Calculated properties

Within PBEsol, a thin (11-20)-oriented layer of RbCrVCl<sub>6</sub> (≈9 Å thick, Cl → F substitution at the outermost Cl sites) is found to have a maximum local spin moment of 3.028 Bohr magnetons.
Within MS-B86bl, a neutral H interstitial in Ba2F2BrI (space group P4mm) (24-atom cell) (remark: doubtful: differences from other cells or methods may come from unequal k-meshes, smearings or other settings) is found to have a maximum local spin moment of 0.317 Bohr magnetons.
Within HSE06, Cr<sub>2</sub>AgSe<sub>4</sub> (space group I4<sub>1</sub>/amd) is found to have a maximum local spin moment of 3.140 Bohr magnetons.
CoFCl (space group P2<sub>1</sub>/m) was studied in PBEsol+SOC, where its maximum local spin moment equals 2.573 Bohr magnetons and its max. abs. orbital moment on a single atom equals 0.218 Bohr magnetons.
Within HISS, an isolated sheet of CrPO<sub>5</sub> (space group P4/n) (2-layer slab) is found to have a maximum local spin moment of 0.996 Bohr magnetons.
TiVRhGa (space group F-43m) was studied in HSE06, where its maximum local spin moment equals 2.537 Bohr magnetons.
Within TASK, TiVO<sub>4</sub>(010) (space group P2<sub>1</sub>/m) (5.5 Å thick) is found to have a maximum local spin moment of 1.132 Bohr magnetons.
Within r2SCAN+rVV10, ZnMnSiO5 (space group P-1) (remark: not the ground state) is found to have a maximum local spin moment of 2.634 Bohr magnetons.
The (100) surface of Y2MnAsO8 (space group I-4m2) (10.6 Å film) was studied in optPBE-vdW, where its maximum local spin moment equals 1.551 Bohr magnetons.
PbFCl-type CeOCl (space group P4/nmm) was studied in r2SCAN, where its maximum local spin moment equals 0.969 Bohr magnetons.
A thin (111)-oriented layer of Cs<sub>2</sub>MnBr<sub>6</sub> (slab thickness of about 12 Å, indexed in the ordered cell, Cs atoms nearest the surface replaced with Tl) was studied in PBEsol, where its maximum local spin moment equals 2.915 Bohr magnetons.
Neutral H<sub>i</sub> in RbKI<sub>2</sub>O<sub>6</sub> (space group Pm) (30-atom host supercell) was studied in PBEsol (remark: doubtful: two programs disagree under PBEsol), where its maximum local spin moment equals 0.674 Bohr magnetons.